Calculated properties

PBEsol on HSE06 geometries run on aluminum nitride (AlN), Zr on the Al site complexed with the Al vacancy, charge 0, spin 1, about Cs symmetry, nucleus: N with 4 Al at 1.88 to 1.90 Å, 2.91 Å from the atom with the most spin, mean of 2 alike finished: isotropic ¹⁴N hyperfine coupling a = 1.40 MHz, axial ¹⁴N hyperfine coupling b (A∥ = a + 2b) = 1.19 MHz, quadrupole coupling eQVzz/h of ¹⁴N = -0.09 MHz, net spin on the atom (in its Voronoi cell) = 0.043 electrons
PBEsol on r2SCAN+rVV10 geometries run on Zn-doped anatase TiO2 (1 Zn substituting for Ti and 1 interstitial Zn per 16 formula units), lowest arrangement found, stress-free, space group Pmm2, the ideal anatase cell's axes a ≤ b (remark: this method missed its lab check; functionals give different space groups) finished: optical permittivity along a = 6.73, optical permittivity along b = 6.53, optical permittivity along c = 6.07
r²SCAN run on 4H-SiC (P63mc) with Tl on 1.56% of the Si sites (7.6×10²⁰ cm⁻³), periodic array of neutral dopants, site beside 4 C (hexagonal), at the undoped r2SCAN lattice, site symmetry 3m, no spin-orbit coupling (remark: not checked against measurements; another form is close in energy, and other methods may prefer it; its carriers are neither clearly free nor bound) finished: magnetic moment per dopant = 0.90 μB, magnetic moment on Tl = 0.06 μB, magnetic moment on Tl's neighbors = 0.24 μB
optB88-vdW on rev-vdW-DF2 geometries run on Ni(111) (clean surface), ordered monolayer of the carboxylic acid C13H10O2 (R-COOH → RCOO* + ½ H2, R = biphenyl-4-yl), 3.85 molecules per nm², 2 per cell (remark: not checked against measurements; uncertain by about 0.2 μB) finished: change in the ferromagnetic slab's spin moment on coating = 0.1 μB per molecule
r2SCAN+rVV10//rev-vdW-DF2 run on reaction Ru(dmbd)(CO)3* → Ru(CO)3* + dmbd* on Ru(0001) precovered with 7.5 CO per nm², 1.59 nm² cell, dmbd: 2,3-dimethylbutadiene (remark: the same calculation in rev-vdW-DF2 missed its lab check on clean surfaces' barriers; the clean surface's value is doubtful; DFT didn't follow the whole path; an earlier saddle may be higher) finished: energy of the transition state less that on the clean surface, both relative to the gas = 1.22 eV
r²SCAN run on amorphous phase of In-Ga-Zn-O with 1:2:1 cation stoichiometry, Ga atom (bonded to 4 O; 3.17 Å from the defect) at an O vacancy holding one H (charge -1; as H on metal; the missing O was bonded to 2 Ga and 1 Zn; nearest metals Ga at 1.4 Å, Ga at 2.1 Å, Zn at 2.6 Å, Ga at 2.9 Å and Ga at 3.1 Å) (remark: such values missed their lab check; a learned potential made the glass; it may ionize in a larger cell; metals trap two of the electrons, and in HSE06 such forms are almost never as stable as charge +1) finished: quadrupole coupling C_Q of ⁷¹Ga = 22.1 MHz, field-gradient asymmetry η = 0.72
ωB97M-V//ωB97X-D3(BJ) run on gas-phase proton-transfer reaction TiBr2Cl2 + HCl → TiBrCl3 + HBr (remark: this method missed its lab check on activation energies) finished: activation enthalpy at 298 K (from separated reactants, singlet path) = 59.2 kJ/mol
r2SCAN+rVV10 run on Ta(NtBu)(NEt2)3 adsorbed on bare Ti(0001), coverage 0.64 per nm², intact (remark: the slab's magnetism is unchecked; the slab's magnetism is probably much exaggerated; at best metastable, as a reacted form is lower in r2SCAN+rVV10) finished: work function change on adsorption = -1.61 eV, magnitude of the adsorbate's Hirshfeld spin moment = 1.33 μB
HSE run on germanium (Ge), substitutional Bi dopant complexed with a substitutional C dopant, at the measured lattice, charge 0, spin 1/2, about C3v symmetry, nucleus: Ge with 4 Ge at 2.45 to 2.46 Å, 5.88 Å from the atom with the most spin, mean of 3 alike (remark: the isotropic part lacks core polarization) finished: principal ⁷³Ge hyperfine value (smallest in size) = -6.98 MHz, principal ⁷³Ge hyperfine value (middle in size) = -7.06 MHz, principal ⁷³Ge hyperfine value (largest in size) = -8.21 MHz
HSE06 ΔSCF run on HfO2 on InGaZn4O7 (both amorphous), Ga atom (bonded to 3 O at 1.85 to 1.88 Å and 1 N at 1.96 Å; bonded to the added N; 0.3 Å into the amorphous InGaZn4O7 from the interface) at an O vacancy with added N (charge +2; spin moment 1 μB; 0.6 Å into the amorphous HfO2 from the interface) in a stack (remark: atoms' shifts narrowly missed their lab check; one small model of the interface; the mean of any spin-split line; includes a wider rearrangement of the stack) finished: core-level Ga 2p binding-energy shift (relative to the same atom without the defect) = 0.30 eV
transition-state theory with Eckart tunneling on PW6B95-D3(BJ)//ωB97X-D3(BJ) run on the gas-phase ligand exchange WH2(CH3)4 + SiH4 → WH3(CH3)3 + SiH3CH3 (remark: not checked against measurements; part of the path wasn't followed, so the barrier may be higher) finished: log10 of the rate constant in cm³ molecule⁻¹ s⁻¹ (100 °C, high-pressure limit) = -20.3, log10 of the rate constant in cm³ molecule⁻¹ s⁻¹ (200 °C, high-pressure limit) = -19.1, log10 of the rate constant in cm³ molecule⁻¹ s⁻¹ (300 °C, high-pressure limit) = -18.3, log10 of the rate constant in cm³ molecule⁻¹ s⁻¹ (400 °C, high-pressure limit) = -17.7
PBEsol ΔSCF on HSE06 geometries run on amorphous SiO2 on amorphous InGaZnO4 (model 2), O atom (bonded to 2 Zn at 1.88 Å and 1 In at 2.09 Å; 2.9 Å from the defect's centre; 1.2 Å into the amorphous InGaZnO4 from the interface) at an O vacancy with added H (charge +1; 0.1 Å into the amorphous SiO2 from the interface) in a stack (remark: atoms' shifts narrowly missed their lab check; one small model of the interface; includes a wider rearrangement of the stack) finished: core-level O 1s binding-energy shift (relative to the same atom without the defect) = 0.23 eV, initial-state part of the O 1s shift (relative to the same atom without the defect) = 0.26 eV, final-state (screening) part of the O 1s shift (relative to the same atom without the defect) = -0.03 eV